Simulation summary

When CH3C(C)(CH3)NH2 adsorbed on the Ir(111) surface is calculated with rev-vdW-DF2, the shortest bond from adsorbate C to surface Ir is 1.98 Å, the shortest bond from adsorbate N to surface Ir is 2.16 Å, the longest C-C bond length within the adsorbate is 1.53 Å and the C-N bond length within the adsorbate is 1.52 Å.